DFT results

Crystal	Symmetry	System	Functional	Remark	Result
CH2C(O)CHCHC(CC)CC adsorbed on Ru(10-11)	-	-	RPBE//rev-vdW-DF2	the same calculation in rev-vdW-DF2 missed its lab check	formation energy w.r.t. CH$_4$(g) + H$_2$O(g) + H$_2$(g) 12.68 eV
rhombohedral CaSi$_2$	R$\bar{3}$m, no. 166	interstitial nitrogen atom (N$_{i}$)	RPBE + defect scattering theory	not checked against measurements	Δρ$_0$,avg/c in the dilute limit 32.0 μΩ cm per at.%
LaF$_3$ (0001) surface	-	ligand transfer F* + Sn(acac)2 → acac* + SnF(acac), which hands acac to a top La atom (originally bonded to 9 F), 1.33 nm² supercell	RPBE//r2SCAN+rVV10	r2SCAN+rVV10 missed its lab check on barriers; a higher saddle may lie on the way; a lower path may exist; the ligand ends on another atom; the saddle covers only a later part of the step	E$_a$,overall (largest rise from any state to a later one, incl. desorption) 0.92 eV
NiSi (MnP prototype), (101) twin boundary, N interstitial	-	A = 1.01 nm² per solute	PBEsol	not checked against measurements; the fracture surfaces are metastable	Rice-Wang change in cleavage work per impurity atom (negative when embrittling), impurity at its minimum-energy site on either cleaved surface -1.25 eV